Simulation summary

We ran LDA on the (001) surface of NiWO4 in P2/c (7.3 Å film) and found that its work function is 6.16 eV.
When neutral antisite As on the Al sublattice (site 1 of 4) in monoclinic Al<sub>4</sub>P<sub>3</sub>As in Cm (pure-element reservoirs, 48-atom supercell) is calculated with PBE, the E<sub>f</sub> is 2.48 eV.
When the (001) surface of Ge in P43212 (8.9 Å film, hydrogen-capped) is calculated with PBE, the surface formation energy with respect to the bulk and H<sub>2</sub> molecules is 0.486 J/m^2.
When delta-TiH<sub>2</sub>(111) surface (17.9 Å thick layer) is calculated with MACE-MPA-0 (machine-learned potential), the surface energy σ is 1.42 J/m^2.
When HfZr2N3 in P-3m1 is calculated with PBEsol, the cell parameter a is 3.207 Å and the c-axis lattice parameter is 7.858 Å.
We ran PBEsol on a (010) film of Fe<sub>2</sub>Co (~8 Å slab cut parallel to {110} of the cubic parent structure, with Cu occupying the outermost Fe sites) and found that its work function is 4.83 eV.
We ran PBE on IrPtGeSi in Pm (under -1.5% of biaxial strain in the (001) plane (on the ordered crystal's own axes)) and found that its cell parameter a is 5.458 Å, its cell length b is 3.585 Å and its c-axis lattice parameter is 6.307 Å.
When Pt3Al in I4/mcm is calculated with r2SCAN, the density of states within about 0.4 eV of the Fermi energy is 0.495 states/eV per atom.
When cubic Sr<sub>2</sub>FeH<sub>6</sub>(111) surface in Fm-3m (4.3 Å thick layer) is calculated with PBEsol (remark: doubtful), the conduction band minimum below the vacuum level is 1.00 eV.
When orthorhombic GeSiO<sub>4</sub> in Cmmm is calculated with HSE06@PBE, the calculated largest gap near E<sub>F</sub> is 5.186 eV and the calculated HOMO-LUMO energy gap ΔE<sub>HL</sub> is 5.186 eV.
When a neutral Nb monovacancy in orthorhombic TiNbB<sub>2</sub> in Amm2 (pure-element reservoirs, 28-atom supercell) is calculated with PBEsol, the E<sub>f</sub> is 5.33 eV.
We ran MACE-MPA-0 (machine-learned potential) on TaRu2Al in P4/mmm and found that its bulk modulus B<sub>0</sub> is 268 GPa.